Computed values

H-covered (0001) surface of GaN, reaction GaCl(g) + H* → GaHCl* (insertion in a surface bond) at a surface Ga atom, θ_H = 0.75 ML, cell area 1.05 nm² by transition-state theory on HSE06-D3(BJ)//r²SCAN+rVV10 (remark: not checked against measurements) -> log10 of the rate of crossing the barrier in s⁻¹ (from the gas at 1 Torr, per free site, 700 °C) 1.7, log10 of the rate of crossing the barrier in s⁻¹ (from the gas at 1 Torr, per free site, 900 °C) 1.8, log10 of the rate of crossing the barrier in s⁻¹ (from the gas at 1 Torr, per free site, 1100 °C) 1.9, log10 of the rate constant of crossing the barrier in s⁻¹ (from the adsorbed state, 700 °C) 2.7, log10 of the rate constant of crossing the barrier in s⁻¹ (from the adsorbed state, 900 °C) 4.5, log10 of the rate constant of crossing the barrier in s⁻¹ (from the adsorbed state, 1100 °C) 5.8
monolayer MoSe2, etch step Cl2(g) → Cl (held as an anion, near the surface but with no covalent bond to it) + Cl (on 1 Se) (Cl2 breaking its Cl-Cl bond), 1.51 nm² cell by transition-state theory on HSE06-D3(BJ)//r²SCAN+rVV10 (remark: not checked against measurements) -> log10 of the rate of crossing the barrier in s⁻¹ (from the gas at 1 Torr, per free site, 25 °C) -13.0, log10 of the rate of crossing the barrier in s⁻¹ (from the gas at 1 Torr, per free site, 250 °C) -6.3, log10 of the rate of crossing the barrier in s⁻¹ (from the gas at 1 Torr, per free site, 600 °C) -2.5, log10 of the rate constant of crossing the barrier in s⁻¹ (from the adsorbed state, 25 °C) -8.3, log10 of the rate constant of crossing the barrier in s⁻¹ (from the adsorbed state, 250 °C) 0.6, log10 of the rate constant of crossing the barrier in s⁻¹ (from the adsorbed state, 600 °C) 5.3
hydroxylated α-cristobalite SiO₂(101) with 4.9 single silanols per nm², etch step (*O)SiF3 + HF(g) → *OH + SiF4(g) (HF breaking the last Si-O back bond, with a neighbouring group of the surface as the proton's relay; once the site has reacted with 2 HF), periodic surface cell, 1.63 nm² in area by transition-state theory on RPBE//r²SCAN+rVV10 (remark: r2SCAN+rVV10 missed its lab check on barriers) -> log10 of the rate of crossing the barrier in s⁻¹ (from the gas at 1 Torr, per free site, 25 °C) -32.6, log10 of the rate of crossing the barrier in s⁻¹ (from the gas at 1 Torr, per free site, 250 °C) -18.5, log10 of the rate of crossing the barrier in s⁻¹ (from the gas at 1 Torr, per free site, 600 °C) -10.9, log10 of the rate constant of crossing the barrier in s⁻¹ (from the adsorbed state, 25 °C) -29.3, log10 of the rate constant of crossing the barrier in s⁻¹ (from the adsorbed state, 250 °C) -12.3, log10 of the rate constant of crossing the barrier in s⁻¹ (from the adsorbed state, 600 °C) -3.3
otherwise hydrogen-terminated Si(001) 2x1 surface with rebonded SB-type steps, reaction SiH4(g) → SiH3* + H* (dissociative adsorption) at the two atoms of the upper terrace's last dimer (bare Si and bare Si), slab model with a 4.73 nm² lateral cell by transition-state theory on HSE06-D3(BJ)//r²SCAN+rVV10 with a CCSD(T) cluster correction (remark: r2SCAN+rVV10 missed its lab check on barriers) -> log10 of the rate of crossing the barrier in s⁻¹ (from the gas at 1 Torr, per free site, 400 °C) 0.8, log10 of the rate of crossing the barrier in s⁻¹ (from the gas at 1 Torr, per free site, 600 °C) 1.3, log10 of the rate of crossing the barrier in s⁻¹ (from the gas at 1 Torr, per free site, 800 °C) 1.6, log10 of the rate of crossing the barrier in s⁻¹ (from the gas at 1 Torr, per free site, 1000 °C) 1.9, log10 of the rate constant of crossing the barrier in s⁻¹ (from the adsorbed state, 400 °C) 7.3, log10 of the rate constant of crossing the barrier in s⁻¹ (from the adsorbed state, 600 °C) 8.1
H-terminated Si(001)-(2×1) except at the reaction site, reaction Si3H8(g) → SiH(SiH3)2* + H* (dissociative adsorption; SiH(SiH3)2 goes to the Ge atom and H to the Si atom) at the two atoms of one dimer (bare Si and bare Ge), slab model with a 2.36 nm² lateral cell by transition-state theory on RPBE//r²SCAN+rVV10 (remark: r2SCAN+rVV10 missed its lab check on barriers) -> log10 of the rate of crossing the barrier in s⁻¹ (from the gas at 1 Torr, per free site, 400 °C) -2.9, log10 of the rate of crossing the barrier in s⁻¹ (from the gas at 1 Torr, per free site, 600 °C) -2.0, log10 of the rate of crossing the barrier in s⁻¹ (from the gas at 1 Torr, per free site, 800 °C) -1.4, log10 of the rate of crossing the barrier in s⁻¹ (from the gas at 1 Torr, per free site, 1000 °C) -1.0
adsorbate-free bixbyite In₂O₃(111), etch step CH3Cl(g) → CH3 (on 1 O) + Cl (on 2 In) (CH3Cl breaking its C-Cl bond), simulation box with 1.78 nm² in-plane area by transition-state theory on RPBE//r²SCAN+rVV10 (remark: not checked against measurements) -> log10 of the rate of crossing the barrier in s⁻¹ (from the gas at 1 Torr, per free site, 250 °C) -13.6, log10 of the rate of crossing the barrier in s⁻¹ (from the gas at 1 Torr, per free site, 600 °C) -7.1
a-Si₃N₄ surface model with 4.3 NH₂ sites and 4.3 NH sites per nm², etch step (*N)2SiF2 + HF(g) → (*N)SiF3 + *NH (HF breaking the Si-N back bond; once the site has reacted with 1 HF), Si center, neighbors before reaction F (1.59 Å), F (1.61 Å), N (1.73 Å) and N (1.75 Å), scission of the 1.73 Å bond, 1.16 nm² cell by transition-state theory on r²SCAN+rVV10 (remark: this method missed its lab check on barriers; its edge-sharing tetrahedra may be unusually reactive; one patch of a glass that a learned potential made; one site of one small amorphous model; the surface is metastable, as it has a lower form) -> log10 of the rate of crossing the barrier in s⁻¹ (from the gas at 1 Torr, per free site, 25 °C) -10.3, log10 of the rate of crossing the barrier in s⁻¹ (from the gas at 1 Torr, per free site, 250 °C) -4.8, log10 of the rate of crossing the barrier in s⁻¹ (from the gas at 1 Torr, per free site, 600 °C) -1.9, log10 of the rate constant of crossing the barrier in s⁻¹ (from the adsorbed state, 25 °C) -7.9, log10 of the rate constant of crossing the barrier in s⁻¹ (from the adsorbed state, 250 °C) 0.8, log10 of the rate constant of crossing the barrier in s⁻¹ (from the adsorbed state, 600 °C) 5.4
uncovered MgO (100) crystal face, etch step CH2F2(g) → CH2F (on 1 Mg and 1 O) + F (on 1 Mg) (CH2F2 breaking its C-F bond), simulation box with 1.41 nm² in-plane area by transition-state theory on RPBE//r²SCAN+rVV10 (remark: not checked against measurements) -> log10 of the rate of crossing the barrier in s⁻¹ (from the gas at 1 Torr, per free site, 25 °C) -39.5, log10 of the rate of crossing the barrier in s⁻¹ (from the gas at 1 Torr, per free site, 250 °C) -21.8, log10 of the rate of crossing the barrier in s⁻¹ (from the gas at 1 Torr, per free site, 600 °C) -12.1
HfF₄(100) surface, ligand transfer F* + AlCl(CH3)2 → CH3* + AlFCl(CH3), which hands CH3 to a top Hf atom (originally bonded to 6 F), periodic surface cell, 1.52 nm² in area by transition-state theory on HSE06-D3(BJ)//r²SCAN+rVV10 (remark: r2SCAN+rVV10 missed its lab check on barriers; a higher saddle may lie on the way; a lower path may exist; the barrier may be largely the molecule's release from another site; the products lie above the transition state) -> log10 of the rate of crossing the barrier in s⁻¹ (from the gas at 1 Torr, per free site, 350 °C) 1.4, log10 of the rate constant of crossing the barrier in s⁻¹ (from the adsorbed state, 150 °C) -3.4, log10 of the rate constant of crossing the barrier in s⁻¹ (from the adsorbed state, 250 °C) -0.5, log10 of the rate constant of crossing the barrier in s⁻¹ (from the adsorbed state, 350 °C) 1.5
Si₀.₇₅Ge₀.₂₅(001) 2×1 surface with spectator H adatoms away from the reaction site, its in-plane lattice fixed to that of Si (−1.0% strain), reaction Ge2H6(g) → GeH3* + GeH3* (dissociative adsorption) at the two atoms of one dimer (bare Ge and bare Ge), slab model with a 2.36 nm² lateral cell by transition-state theory on HSE06-D3(BJ)//r²SCAN+rVV10 (remark: r2SCAN+rVV10 missed its lab check on barriers; one random arrangement of the alloy) -> log10 of the rate of crossing the barrier in s⁻¹ (from the gas at 1 Torr, per free site, 400 °C) -0.2, log10 of the rate of crossing the barrier in s⁻¹ (from the gas at 1 Torr, per free site, 600 °C) 0.3, log10 of the rate of crossing the barrier in s⁻¹ (from the gas at 1 Torr, per free site, 800 °C) 0.7, log10 of the rate of crossing the barrier in s⁻¹ (from the gas at 1 Torr, per free site, 1000 °C) 0.9, log10 of the rate constant of crossing the barrier in s⁻¹ (from the adsorbed state, 400 °C) 5.9, log10 of the rate constant of crossing the barrier in s⁻¹ (from the adsorbed state, 600 °C) 7.4
H-saturated 4H-SiC(000-1) with single-bilayer steps, reaction NH3(g) + H* → NH2* + H2(g) (exchange with a surface group; the two bonds swap partners) at a surface Si atom at a step's edge, slab model with a 2.62 nm² lateral cell by transition-state theory on ωB97M-V//r²SCAN+rVV10 with a CCSD(T) cluster correction (remark: not checked against measurements) -> log10 of the rate of crossing the barrier in s⁻¹ (from the gas at 1 Torr, per free site, 1100 °C) -5.5, log10 of the rate of crossing the barrier in s⁻¹ (from the gas at 1 Torr, per free site, 1350 °C) -4.0, log10 of the rate of crossing the barrier in s⁻¹ (from the gas at 1 Torr, per free site, 1600 °C) -2.8
bare niobium (110) facet, etch step SF6(g) → 5 F (each on 3 Nb) + SF (on 3 Nb) (SF6 breaking its S-F bond), periodic surface cell, 1.23 nm² in area by transition-state theory on rev-vdW-DF2//r²SCAN+rVV10 (remark: not checked against measurements) -> log10 of the rate of crossing the barrier in s⁻¹ (from the gas at 1 Torr, per free site, 600 °C) 4.4
a-HfO₂ surface, F surface density 6.7 nm⁻², ligand transfer F* + TiCl4 → Cl* + TiFCl3, which hands Cl to a top Hf atom (originally bonded to 5 F and 1 O), periodic surface cell, 1.19 nm² in area by transition-state theory on r²SCAN+rVV10 (remark: this method missed its lab check on barriers; a higher saddle may lie on the way; a lower path may exist; much of the barrier may be the way back from a partly reacted state; one patch of a glass that a learned potential made; the barrier may be largely the molecule's release from another site; the products lie above the transition state; the surface is metastable, as it has a lower form) -> log10 of the rate of crossing the barrier in s⁻¹ (from the gas at 1 Torr, per free site, 250 °C) 4.1, log10 of the rate of crossing the barrier in s⁻¹ (from the gas at 1 Torr, per free site, 350 °C) 3.7
amorphous Ta2O5 with 4.7 OH per nm², reaction O-Hf(C5H5)(NMe2)2* + H2O → O-Hf(C5H5)(NMe2)(OH)* + HNMe2 (co-reactant's ligand exchange; following O-H* + HfCp(NMe2)3 → O-Hf(C5H5)(NMe2)2* + HNMe2; the grafted Hf is bonded to one O of the surface), 1.27 nm² cell by transition-state theory on rev-vdW-DF2//r²SCAN+rVV10 (remark: r2SCAN+rVV10 missed its lab check on barriers; a higher saddle may lie on the way; a lower path may exist; one patch of a glass that a learned potential made; the barrier may be largely the molecule's release from another site; the products lie above the transition state) -> log10 of the rate of crossing the barrier in s⁻¹ (from the gas at 1 Torr, per free site, 100 °C) 3.5, log10 of the rate of crossing the barrier in s⁻¹ (from the gas at 1 Torr, per free site, 200 °C) 3.1, log10 of the rate of crossing the barrier in s⁻¹ (from the gas at 1 Torr, per free site, 300 °C) 2.8, log10 of the rate of crossing the barrier in s⁻¹ (from the gas at 1 Torr, per free site, 400 °C) 2.6, log10 of the rate constant of crossing the barrier in s⁻¹ (from the adsorbed state, 100 °C) 6.3, log10 of the rate constant of crossing the barrier in s⁻¹ (from the adsorbed state, 200 °C) 7.6
clean Si0.25Ge0.75(001)-2×1, strained to the lattice of Si (−3.0%), reaction SiH2Cl2(g) → SiHCl2* + H* (dissociative adsorption) at the two atoms of one dimer (bare Si and bare Si), 2.36 nm² cell by transition-state theory on r²SCAN+rVV10 (remark: this method missed its lab check on barriers; one random arrangement of the alloy) -> log10 of the rate of crossing the barrier in s⁻¹ (from the gas at 1 Torr, per free site, 300 °C) 2.4, log10 of the rate of crossing the barrier in s⁻¹ (from the gas at 1 Torr, per free site, 400 °C) 2.2, log10 of the rate of crossing the barrier in s⁻¹ (from the gas at 1 Torr, per free site, 500 °C) 2.1, log10 of the rate constant of crossing the barrier in s⁻¹ (from the adsorbed state, 300 °C) 10.4, log10 of the rate constant of crossing the barrier in s⁻¹ (from the adsorbed state, 400 °C) 10.7, log10 of the rate constant of crossing the barrier in s⁻¹ (from the adsorbed state, 500 °C) 10.8
otherwise hydrogen-terminated GaN(0001) surface with one substitutional scandium atom on the nearest same-sublattice top-layer site not bonded to the reaction site, reaction NH3(g) + CH3* → NH2* + CH4(g) (exchange with a surface group; the molecule's H atom bonds to the surface group's C atom, and the rest of the molecule stays on the surface) at a surface Ga atom, H adatoms at 0.75 per surface atom, one of them on an adjacent Ga, 1.05 nm² cell by transition-state theory on rev-vdW-DF2//r²SCAN+rVV10 (remark: not checked against measurements; the barrier may be largely the molecule's release from another site; the surface rearranged as it relaxed) -> log10 of the rate of crossing the barrier in s⁻¹ (from the gas at 1 Torr, per free site, 700 °C) -1.7, log10 of the rate of crossing the barrier in s⁻¹ (from the gas at 1 Torr, per free site, 900 °C) -1.1, log10 of the rate of crossing the barrier in s⁻¹ (from the gas at 1 Torr, per free site, 1100 °C) -0.6, log10 of the rate constant of crossing the barrier in s⁻¹ (from the adsorbed state, 700 °C) 5.6, log10 of the rate constant of crossing the barrier in s⁻¹ (from the adsorbed state, 900 °C) 6.9, log10 of the rate constant of crossing the barrier in s⁻¹ (from the adsorbed state, 1100 °C) 7.8
NH₂/OH/NH-terminated a-Si₂N₂O (1.7, 3.4 and 3.4 groups/nm², respectively), etch step (*NH)2(*O)Si(OH) + HF(g) → (*NH)(*O)SiF(OH) + *NH2 (HF breaking the Si-N back bond), Si center, neighbors before reaction O (1.62 Å), O (1.66 Å), N (1.70 Å) and N (1.73 Å), scission of the 1.73 Å bond, 1.18 nm² cell by transition-state theory on RPBE//r²SCAN+rVV10 (remark: r2SCAN+rVV10 missed its lab check on barriers; a higher saddle may lie on the way; its edge-sharing tetrahedra may be unusually reactive; one patch of a glass that a learned potential made; one site of one small amorphous model; the surface is metastable, as it has a lower form) -> log10 of the rate of crossing the barrier in s⁻¹ (from the gas at 1 Torr, per free site, 250 °C) -3.4, log10 of the rate of crossing the barrier in s⁻¹ (from the gas at 1 Torr, per free site, 600 °C) -1.2, log10 of the rate constant of crossing the barrier in s⁻¹ (from the adsorbed state, 25 °C) -4.0, log10 of the rate constant of crossing the barrier in s⁻¹ (from the adsorbed state, 250 °C) 3.0, log10 of the rate constant of crossing the barrier in s⁻¹ (from the adsorbed state, 600 °C) 6.7
H-covered AlN(0001)-2×2 with N adatoms, reaction SiH4(g) + H* → SiH3* + H2(g) (exchange with a surface group; the molecule's H atom bonds to the surface group's H atom, and the rest of the molecule stays on the surface) at a surface N adatom, 1.00 nm² cell by transition-state theory on r²SCAN+rVV10 (remark: not checked against measurements) -> log10 of the rate of crossing the barrier in s⁻¹ (from the gas at 1 Torr, per free site, 1100 °C) -5.9, log10 of the rate of crossing the barrier in s⁻¹ (from the gas at 1 Torr, per free site, 1350 °C) -4.4, log10 of the rate of crossing the barrier in s⁻¹ (from the gas at 1 Torr, per free site, 1600 °C) -3.3
α-AlF3(01-12) at its sixfold site, ligand transfer F* + Al(CH3)3 → CH3* + AlF(CH3)2, which hands CH3 to a top Al atom (originally bonded to 6 F), 1.92 nm² cell by transition-state theory on rev-vdW-DF2//r²SCAN+rVV10 (remark: r2SCAN+rVV10 missed its lab check on barriers; a higher saddle may lie on the way; a lower path may exist; much of the barrier may be the way back from a partly reacted state; the products lie above the transition state; the saddle may be that of another motion) -> log10 of the rate of crossing the barrier in s⁻¹ (from the gas at 1 Torr, per free site, 250 °C) -0.5, log10 of the rate of crossing the barrier in s⁻¹ (from the gas at 1 Torr, per free site, 350 °C) -0.4, log10 of the rate constant of crossing the barrier in s⁻¹ (from the adsorbed state, 150 °C) -3.8, log10 of the rate constant of crossing the barrier in s⁻¹ (from the adsorbed state, 250 °C) -0.4, log10 of the rate constant of crossing the barrier in s⁻¹ (from the adsorbed state, 350 °C) 1.9
Ge(111), with one Br on each top Ge atom, etch step (*Ge)3GeBr + HBr(g) → (*Ge)2GeBr2 + *GeH (HBr breaking the Ge-Ge back bond), 1.25 nm² cell by transition-state theory on HSE06-D3(BJ)//r²SCAN+rVV10 (remark: r2SCAN+rVV10 missed its lab check on barriers) -> log10 of the rate of crossing the barrier in s⁻¹ (from the gas at 1 Torr, per free site, 25 °C) -50.2, log10 of the rate of crossing the barrier in s⁻¹ (from the gas at 1 Torr, per free site, 250 °C) -27.6, log10 of the rate of crossing the barrier in s⁻¹ (from the gas at 1 Torr, per free site, 600 °C) -15.4, log10 of the rate constant of crossing the barrier in s⁻¹ (from the adsorbed state, 25 °C) -44.7, log10 of the rate constant of crossing the barrier in s⁻¹ (from the adsorbed state, 250 °C) -20.8
InP(100)-(2×2), ending in P dimers with one H each, etch step *PH + HBr(g) → Br (on 2 In) + *PH-H (HBr splitting its H-Br bond), periodic surface cell, 1.39 nm² in area by transition-state theory on ωB97M-V//r²SCAN+rVV10 (remark: not checked against measurements) -> log10 of the rate of crossing the barrier in s⁻¹ (from the gas at 1 Torr, per free site, 25 °C) -2.7, log10 of the rate of crossing the barrier in s⁻¹ (from the gas at 1 Torr, per free site, 250 °C) -0.3, log10 of the rate of crossing the barrier in s⁻¹ (from the gas at 1 Torr, per free site, 600 °C) 1.1, log10 of the rate constant of crossing the barrier in s⁻¹ (from the adsorbed state, 25 °C) 1.7, log10 of the rate constant of crossing the barrier in s⁻¹ (from the adsorbed state, 250 °C) 6.4, log10 of the rate constant of crossing the barrier in s⁻¹ (from the adsorbed state, 600 °C) 9.0
β-ZrF₄(100) with one added ZrF₄ unit, ligand transfer F* + SiCl4 → Cl* + SiFCl3, which hands Cl to the added Zr atom (originally bonded to 6 F), periodic surface cell, 1.54 nm² in area by transition-state theory on HSE06-D3(BJ)//r²SCAN+rVV10 (remark: r2SCAN+rVV10 missed its lab check on barriers) -> log10 of the rate of crossing the barrier in s⁻¹ (from the gas at 1 Torr, per free site, 150 °C) -3.2, log10 of the rate of crossing the barrier in s⁻¹ (from the gas at 1 Torr, per free site, 250 °C) -2.6, log10 of the rate of crossing the barrier in s⁻¹ (from the gas at 1 Torr, per free site, 350 °C) -2.1, log10 of the rate constant of crossing the barrier in s⁻¹ (from the adsorbed state, 150 °C) 2.5, log10 of the rate constant of crossing the barrier in s⁻¹ (from the adsorbed state, 250 °C) 4.1, log10 of the rate constant of crossing the barrier in s⁻¹ (from the adsorbed state, 350 °C) 5.2
fluorinated alpha-Al₂O₃(0001), 15.3 F/nm², ligand transfer F* + AlCl3 → Cl* + AlFCl2, which hands Cl to a top Al atom (originally bonded to 3 O and 3 F), periodic surface cell, 1.37 nm² in area by transition-state theory on ωB97M-V//r²SCAN+rVV10 (remark: r2SCAN+rVV10 missed its lab check on barriers; a surface atom is also pulled from its site; the products lie above the transition state) -> log10 of the rate of crossing the barrier in s⁻¹ (from the gas at 1 Torr, per free site, 150 °C) -12.4, log10 of the rate of crossing the barrier in s⁻¹ (from the gas at 1 Torr, per free site, 250 °C) -9.8, log10 of the rate of crossing the barrier in s⁻¹ (from the gas at 1 Torr, per free site, 350 °C) -7.9, log10 of the rate constant of crossing the barrier in s⁻¹ (from the adsorbed state, 150 °C) -5.8, log10 of the rate constant of crossing the barrier in s⁻¹ (from the adsorbed state, 250 °C) -2.3, log10 of the rate constant of crossing the barrier in s⁻¹ (from the adsorbed state, 350 °C) 0.0